Simulation summary

PBEsol predicts that a (010)-oriented surface of tantalum(V) oxide [Cmmm] (d_slab = 19.5 Å) has a nearest-neighbor distance averaged over all atoms of 1.932 Å, a film thickness (nucleus to nucleus) of 17.52 Å and a minimum distance between any two atoms of 1.880 Å.
PBEsol gives a (110)-oriented surface of Ca3BN3 [P4/mmm] (d_slab = 10.0 Å) an EA of 2.06 eV.
optB86b-vdW gives the (110) surface of NiO [Fm-3m] (7.2 Å film) (remark: doubtful: it includes the strain energy of another functional's geometry) a surface energy per unit area of 1.14 J m⁻².
PBE+D3(BJ) predicts that a neutral In vacancy (next to 1 In and 3 Se) in ordered InSe0.5S0.5 [R3m] (28-atom supercell) has an average nearest-neighbor outward relaxation at the defect site of -0.797 Å and a greatest distance moved by any host atom of 1.233 Å.
PBEsol predicts that SnGeSiN4 [Pm] has a compression modulus of 134 GPa.
r2SCAN+D3(BJ) gives an ultrathin sheet of indium(II) sulfide [P63/mmc] (2L) a nearest-neighbor distance averaged over all atoms of 2.521 Å, a vertical distance between the top and bottom atoms of 13.33 Å and an average interlayer distance d of 8.191 Å.
PBE predicts that a (110)-oriented surface of HfSnS4 [Imma] (d_slab = 7.7 Å) (remark: doubtful: it includes the strain energy of another functional's geometry) has a surface energy per unit area of 0.37 J m⁻².
LDA gives In substituting for Sn (4-fold site) in SnCSi [P3m1] (1 in 8) a calculated highest occupied to lowest unoccupied eigenvalue gap of 0.000 eV.
LDA gives a neutral C self-interstitial in HfTaNbC3 [P3m1] (24-atom supercell) a mean density of states in a window of roughly ±0.4 eV centred on EF of 0.275 states/eV per atom.
Experiment gives bulk Se0.5Te0.5 (alloy, P3121) an optical gap of 0.75 eV (approximate, nominal composition, optical absorption). PBEsol predicts that a (110)-oriented surface of TeSe [P4/mmm] (d_slab = 11.6 Å) has a calculated energy band gap of 0.00 eV.
PBE gives a neutral Nb vacancy (site 1 of 2) in ordered Ta0.25Nb0.75O2 [Cmmm] (vs. pure elements, 24 atoms/cell) (remark: doubtful: it includes the strain energy of another functional's geometry) a formation energy E_f of 1.21 eV.
r²SCAN gives ordered Ta2.5Nb0.5Sb [P-4m2] an atomic volume of 18.4 Å^3/atom.
HSE06@PBE gives a sheet of W2MoS6 [Cm] (2 layers) (remark: doubtful) an IP of 5.53 eV.
PBE gives a (010)-oriented surface of Ga3AsBi2 [Imm2] (d_slab = 6.5 Å) a work function φ of 4.33 eV.
r2SCAN+rVV10 predicts that an ultrathin sheet of 1T-vanadium(IV) telluride (2L) has a mean density of states in a window of roughly ±0.2 eV centred on EF of 0.628 states/eV per atom, a spin polarization around the Fermi energy of 75.49 % and a largest local magnetic moment (spin contribution) of 1.594 μ_B.
PBEsol predicts that ordered Na0.5Li1.5CO3 [C2/m] has a CBM effective mass of 0.80 mₑ.
PBEsol gives Li4BaSe2I2 [P4/mmm] a calculated largest spacing between adjacent energy levels near the Fermi level of 1.357 eV and a calculated highest occupied to lowest unoccupied eigenvalue gap of 1.357 eV.
LDA gives ordered In0.5Ga0.5P0.5As0.5 [R3m] a lattice parameter a of 4.035 Å, a c of 19.96 Å, a theoretical density of 5.140 g/cm3, a nearest-neighbor distance averaged over all atoms of 2.448 Å and a minimum distance between any two atoms of 2.420 Å.
r²SCAN gives Cu2Al3 [P-3m1] (at a (0001) biaxial strain of +1.6%) a mean density of states in a window of roughly ±0.4 eV centred on EF of 0.256 states/eV per atom.
PBE gives ordered Zr0.2Ti0.8N [I4/m] a ΔEf of -1.70 eV atom⁻¹.
r2SCAN+rVV10 gives a Ge-for-Al substitution in aluminum orthophosphate [I-4] (substituted fraction x = 1/5) a cell spin magnetic moment of 1 μ_B and a largest local magnetic moment (spin contribution) of 0.181 μ_B.
PBEsol gives a (11-20)-oriented surface of ordered CdS0.25Se0.25Te0.5 [R3m] (d_slab = 11.0 Å) a surface energy per unit area of 0.25 J m⁻².
HSE06@PBE predicts that HfSi2N4 [P21/m] has a calculated energy band gap of 3.50 eV.
PBE gives a (110)-oriented surface of ordered Si1.5Ge0.5C [C2221] (d_slab = 9.1 Å) an IP of 4.50 eV.
PBEsol gives ordered In0.625Al0.125Ga0.25Te [C2] (remark: doubtful: the cell and its end members may not have kept one structure) an In5Ga3Te8–In5Al3Te8 mixing energy (C2 endmembers as reference) of 26.36 meV atom⁻¹.
MACE-MPA-0 (machine-learned potential) predicts that a (110)-oriented surface of zinc blende cadmium(II) sulfide (d_slab = 10.4 Å) has a surface energy per unit area of 0.33 J m⁻².
PBEsol predicts that Rb4PCl [Pmn21] has an atomic volume of 39.6 Å^3/atom.
PBEsol gives a (100)-oriented film of ordered GaAs0.4Sb0.6 (~8 Å thick ({110} of the parent cubic lattice), outermost As replaced by N) a nearest-neighbor distance averaged over all atoms of 2.309 Å, a vertical distance between the top and bottom atoms of 7.120 Å and a substituent–host nearest-neighbor distance in the film of 1.895 Å.
SevenNet-0 (machine-learned potential) gives ScGaIn2O6 [R3] an atomic volume of 12.7 Å^3/atom.
PBEsol predicts that a (110)-oriented surface of Sc2GaN3 [I4/mmm] (d_slab = 6.6 Å) has a surface energy per unit area of 1.14 J m⁻².
PBE gives neutral Cu at an interstitial site in ordered Hg0.5Cd0.5Se0.5Te0.5 [Pmm2] (vs. pure elements, 32 atoms/cell) a formation energy E_f of 1.13 eV.
SevenNet-l3i5+D3(BJ) (machine-learned potential) gives YTaBr7Cl [P1] an atomic volume of 32.1 Å^3/atom.